The reaction O-H* + La(iPrCp)3 → O-La(iPrCp)2* + iPrCpH (first ligand exchange) on (101) face of α-cristobalite (SiO2) bearing 4.9 single silanols (≡Si–OH) per square nanometre (1.63 nm² cell) was studied in r2SCAN+rVV10, where its ZPE contribution to the adsorption energy of the intact reactant equals 0.00 eV and its zero-point vibrational energy (ZPVE) correction to the energy of reaction, from separated reactants to separated products equals -0.01 eV. Within r²SCAN, Ar_{i} diffusion in hexagonal Ru (P63/mmc) (at the highest saddle for diffusion in three dimensions, Ar next to 5 Ru) is found to have an energy ħω of the lower of the two Ar modes transverse to the diffusion path (frozen lattice) of 57 meV and an upper local-mode energy ħω_⊥ of argon transverse to the path (frozen host) of 57 meV. The reaction H2O(g) → O(surface) + H2(g) on initially bare Ta(110), after adsorbing 26.1 O per nm² (0.92 nm² cell) was studied in rev-vdW-DF2//r2SCAN+rVV10 (remark: r2SCAN+rVV10 missed its lab check; a rebuilt layer, which a real surface needn't reach), where its mean energy of reaction for building up this coverage from zero equals -1.97 eV. Within LDA on r2SCAN+rVV10 geometries, an m-Hf0.5Zr0.5O2 (-111) slab in vacuum (P21/c, 6 cation layers) (Hf and Zr in alternate planes, with 2 H2O taken up on each face, doped with 2 La for Hf and 1 O vacancy per 44 Å² cell, dopants in the second cation layer at the face with the higher vacuum level before doping) (remark: the same calculation in r2SCAN+rVV10 missed its lab check) is found to have an E_seg vs. slab center (negative favors segregation) of -0.211 eV per La. Within HSE, Cu on Zn's site next to Mg on Zn's site in wurtzite ZnO (P63mc) (charge 0, spin 1/2, about C1 symmetry, nucleus: Mg with 4 O at 1.95 to 1.97 Å, part of the defect, 3.24 Å from the atom with the most spin) (remark: the isotropic part lacks core polarization) is found to have a ²⁵Mg principal hyperfine coupling constant of smallest magnitude of -0.03 MHz, a ²⁵Mg A-tensor eigenvalue ranked second by absolute value of 0.35 MHz and a largest-magnitude principal value of the ²⁵Mg hyperfine tensor of 0.37 MHz. an intermediate of the gas-phase reaction Hf(CH3O)(MeCp)2(CH3) + SiH(NH2)3 → HfH(MeCp)2(CH3) + Si(NH2)3(OCH3) (singlet, with both the old and the new bonds; second reactant: a molecular model of a hydride on nitride; surface modeled: silicon nitride) was studied in ωB97X-D3(BJ), where its entropy minus the summed entropies of the isolated reactants, all at 1 bar and 298 K equals -231.3 J/(mol K), its d(Hf–Si) of the additional bond between the reactants equals 3.11 Å, its Mayer bond order of the additional Hf–Si bond between the two reactants equals 0.23 and its Hirshfeld fragment charge (first reactant) equals 0.14 e. Within HSE06 on r2SCAN geometries, an O atom (bonded to 1 Ga and 2 Zn; 3.26 Å from the defect) at an O vacancy holding one H (charge +1; as H on metal; the missing O was bonded to 3 Ga; nearest metals Ga at 1.6 Å, Ga at 2.7 Å, Ga at 3.2 Å, Ga at 3.4 Å and Zn at 3.4 Å) in a-GaZnO (Ga:Zn = 2:1) (remark: such values missed their lab check; a learned potential made the glass) is found to have an electric quadrupole coupling constant C_Q of the O-17 nucleus of 4.59 MHz. One impact of a neutral 75 eV Ar atom on uncovered W(110) substrate (incident along the normal, on a line that passes 0.87 Å from W at the top and 0.84 Å from W 2.1 Å below the top, slab at 0 K, depths below the host's highest atom, negative above it) was studied in r2SCAN molecular dynamics (remark: one trajectory, not a mean), where its depth of the projectile at t = 19.4 fs equals -0.84 Å, its depth of the projectile at t = 23.3 fs equals -0.59 Å, its depth of the projectile at t = 36.4 fs equals -0.61 Å, its depth of the projectile at t = 49.6 fs equals -1.71 Å, its depth of the projectile at t = 61.5 fs equals -2.88 Å and its depth of the projectile at t = 73.3 fs equals -4.05 Å.